Calculated properties

With r2SCAN, we obtain for CaZn2Ga3 (Immm) a lightness (L*) of 88, a redness (a*) of -1, a yellowness (b*) of 3 and a chroma in the CIE L*a*b* colour space of 3.
With r2SCAN, we obtain for the Ba-Sr-In compound BaSr₂In (No. 71) a lightness (L*) of 76, a redness (a*) of 1, a yellowness (b*) of 7 and a chroma in the CIE L*a*b* colour space of 8.